{"formula": "monoclinic Ti3RhIr8", "sg": "P2/m", "xc": "DFT-r2SCAN", "Ir–neighbour distance averaged over the 12 closest atoms [angstrom]": 2.721}
{"formula": "Ca2IrRhSi2", "sg": "P21/m", "xc": "DFT-r2SCAN", "Ir–neighbour distance averaged over the 12 closest atoms [angstrom]": 2.810}
{"formula": "orthorhombic Ti2MoCoIr2Si3", "sg": "Amm2", "xc": "DFT-r2SCAN", "Ir–neighbour distance averaged over the 12 closest atoms [angstrom]": 2.700}
{"formula": "monoclinic Ir5Pt3Ni2", "sg": "Cm", "xc": "DFT-PBEsol", "Ir–neighbour distance averaged over the 12 closest atoms [angstrom]": 2.700, "Pt–neighbour distance averaged over the 12 closest atoms [angstrom]": 2.699}